Simulation summary

r²SCAN+rVV10 predicts that Cr2SbBr2I [Pmm2] (remark: doubtful: the k-mesh, or the interpolation on it, may be too coarse) has a net magnetization of 1.1 μ_B/atom.

DFT-LDA predicts that HfNbTi₂O₈ [P422, tetragonal] has a net magnetization of 0.1 μ_B/atom.

r²SCAN predicts that GeFe₄O₇ [P3, trigonal] has a net magnetization of 0.1 μ_B/atom.

PBE+D2 predicts that FeAl [Pm-3m] (at 5 GPa) has a net magnetization of 0.3 μ_B/atom.

GGA-PBEsol gives Co₂CuAl₂ [R3m, rhombohedral] a net magnetization of 0.6 μ_B/atom.

GGA-PBE gives Zr₂VC [P6₃/mmc, hexagonal] a net magnetization of 0.3 μ_B/atom.

RPBE predicts that CoSO4 [Cmcm] has a net magnetization of 0.5 μ_B/atom.

LDA+U predicts that thortveitite-type Mn₂P₂O₇ has a net magnetization of 0.9 μ_B/atom.